Calculated properties

Ag2MgF4 [Cmmm] / r²SCAN / ΔEf: -2.25 eV/atom
Ge1 I6 Mn2 [P-31m, No. 162] / r2SCAN+U+rVV10 / ΔEf: -0.67 eV/atom
Al1 C2 P1 Ta4 [P-6m2, No. 187] / r²SCAN / ΔEf: -0.69 eV/atom
CaMgPdGe2 [I-4m2] / r²SCAN / ΔEf: -0.64 eV/atom